First-principles data

With HISS, we obtain for a neutral platinum vacancy (site 3 of 4) in Hf2Pt9Ga (P4/mmm) (24-site supercell) a density of states within about 0.4 eV of the Fermi level of 0.309 states/eV per atom.
With HSE06, we obtain for tetragonal WO3 (P4/nmm) a calculated widest gap near the Fermi level of 1.759 eV and a calculated gap between filled and empty levels of 1.759 eV. As measured, WO3 (monoclinic, P21/c) has a band gap of 2.8 eV.
Calculations on Sr2SnO4 (P4_2/ncm) with GGA-PBEsol yield a formation energy of -2.51 eV per atom.
With HSE06, we obtain for Pd2Ge3(001) surface (Pnma) (6.3-Å-thick slab) a density of states within about 0.2 eV of the Fermi level of 0.367 states/eV per atom.